crystal	system	functional	remark	result
interstitial H near the interface of amorphous Al2O3 on amorphous InGa3Zn2O8	0.6 Å into the amorphous InGa3Zn2O8 from interface 1, bonded to 1 O at charge +1, bonded to 1 Zn at charge -1	HSE	one site in one model; a metastable level; this method missed its lab check	transition level above valence band of amorphous InGa3Zn2O8 (0/-1) 1.62 eV; transition level below conduction band of amorphous InGa3Zn2O8 (0/-1) 1.24 eV; transition level above valence band of amorphous Al2O3 (0/-1) 1.36 eV; transition level below conduction band of amorphous Al2O3 (0/-1) 4.07 eV
an O vacancy with added S near the interface of amorphous HfO2 on amorphous InGa3Zn2O8	0.7 Å into the amorphous InGa3Zn2O8 from interface 1	HSE	one site in one model; one charge is only metastable; the glass itself may hold the carrier; includes a wider rearrangement of the stack; this method missed its lab check	transition level above valence band of amorphous InGa3Zn2O8 (+2/+1) 3.15 eV